Q: What does SevenNet-0 (machine-learned potential) give for K<sub>2</sub>InGaTe<sub>4</sub> (I-4) (remark: doubtful: the cell and its end members may not have kept one structure)?
A: The ΔE<sub>mix</sub> vs. I-42d KGaTe<sub>2</sub> and I-42d KInTe<sub>2</sub> is 0.183 meV atom⁻¹.